Compound & Symmetry & Case & Functional & Remark & Result \\
\hline
Si5C3 & Pm & neutral Si vacancy (site 3 of 5), 32-atom cell & PBEsol+D3(BJ) & - & electronic DOS in a window of about ±0.4 eV centered on the Fermi energy 0.114 states/eV per atom \\
FeB-type TiSi & - & neutral Si vacancy (VSi), 32-atom simulation cell & DFT (r2SCAN) & - & electronic DOS in a window of about ±0.4 eV centered on the Fermi energy 0.522 states/eV per atom \\
Ni₆GaSi & P4/mmm & - & DFT (LDA) & doubtful & electronic DOS in a window of about ±0.4 eV centered on the Fermi energy 0.717 states/eV per atom \\
AgCu & P4/nmm & - & DFT (r2SCAN) & - & electronic DOS in a window of about ±0.4 eV centered on the Fermi energy 0.270 states/eV per atom \\
WB₄ & Immm & at a (001) biaxial strain of +1.5% & DFT (r2SCAN) & - & electronic DOS in a window of about ±0.4 eV centered on the Fermi energy 0.096 states/eV per atom \\
NbWMo₂Te₈ & P-6m2 & - & DFT (LDA) & - & electronic DOS in a window of about ±0.4 eV centered on the Fermi energy 0.279 states/eV per atom \\
Ru₃Pt & Imm2 & - & DFT (LDA) & - & electronic DOS in a window of about ±0.4 eV centered on the Fermi energy 1.052 states/eV per atom \\
Ru₂Al₃ & I4/mmm & Ge replacing Al (GeAl) (next to 9 Al and 5 Ru), 1 out of 15 & DFT (LDA) & - & electronic DOS in a window of about ±0.4 eV centered on the Fermi energy 0.299 states/eV per atom \\
HfZrCN & R-3m & neutral C-on-N antisite (next to 6 Hf), 32-atom cell & DFT (PBEsol) & - & electronic DOS in a window of about ±0.4 eV centered on the Fermi energy 0.224 states/eV per atom \\
TaW3S8 & Pmm2 & neutral S vacancy (site 4 of 4), 24-atom cell & PBE+D3(BJ) & - & electronic DOS in a window of about ±0.4 eV centered on the Fermi energy 0.182 states/eV per atom \\
Pt₂SSe₂Te & Pm & As replacing Te (AsTe), x_As = 25% & PBE+D3(BJ) & - & electronic DOS in a window of about ±0.4 eV centered on the Fermi energy 0.265 states/eV per atom \\
Ta2NbMo4 & Fmm2 & W substituting for Mo (site 3 of 4), 25% W & optB88-vdW & - & electronic DOS in a window of about ±0.4 eV centered on the Fermi energy 0.657 states/eV per atom \\
MgY₂Ge₂ & P4/mbm & neutral Mg vacancy (VMg), 30-atom simulation cell & DFT (PBEsol) & - & electronic DOS in a window of about ±0.4 eV centered on the Fermi energy 0.411 states/eV per atom \\
Ag & C2/m & - & LDA (VWN) & - & electronic DOS in a window of about ±0.4 eV centered on the Fermi energy 0.275 states/eV per atom \\
Mo₃ReTe₈ & Pmm2 & Sb replacing Te (SbTe) (site 4 of 4), x_Sb = 6.25% & rVV10 & - & electronic DOS in a window of about ±0.4 eV centered on the Fermi energy 0.461 states/eV per atom \\
Ba₃Ca₃Hg₄ & Amm2 & - & DFT (PBEsol) & - & electronic DOS in a window of about ±0.4 eV centered on the Fermi energy 0.970 states/eV per atom \\
TiMoN₂ & P-6m2 & - & LDA (VWN) & - & electronic DOS in a window of about ±0.4 eV centered on the Fermi energy 0.340 states/eV per atom \\
NbWS2Se2 & P-6m2 & Cl substituting for S, 1 in 8 & GFN1-xTB (tight binding) & - & electronic DOS in a window of about ±0.4 eV centered on the Fermi energy 0.589 states/eV per atom \\
VTaC₂ & P4/mmm & neutral interstitial N (Nᵢ), 32-atom simulation cell & DFT (PBEsol) & - & electronic DOS in a window of about ±0.4 eV centered on the Fermi energy 0.436 states/eV per atom \\
Si₄C₃Sn & P3m1 & - & rSCAN & - & electronic DOS in a window of about ±0.4 eV centered on the Fermi energy 0.121 states/eV per atom \\
HfZrSn₂Se₈ & - & 2D form & PW91 & - & electronic DOS in a window of about ±0.4 eV centered on the Fermi energy 0.215 states/eV per atom \\
InW₃ & Fm-3m & - & DFT (PBE) & - & electronic DOS in a window of about ±0.4 eV centered on the Fermi energy 0.822 states/eV per atom; shear modulus (VRH average) 50.55 GPa; Young's modulus (Voigt–Reuss–Hill average) 141.4 GPa; maximum phonon frequency at Γ (simulation cell) 196.9 cm⁻¹; isotropically averaged Drude plasma energy 4.551 eV; (ρλ)_avg over directions 10.71 10⁻¹⁶ Ω m² \\
delta1-MoN & - & W replacing Mo (WMo), x_W = 25% & DFT (LDA) & - & electronic DOS in a window of about ±0.4 eV centered on the Fermi energy 0.520 states/eV per atom \\
MoRu₂Al & Fm-3m & In replacing Al (InAl), 1 out of 8 & optB88-vdW & - & electronic DOS in a window of about ±0.4 eV centered on the Fermi energy 0.793 states/eV per atom \\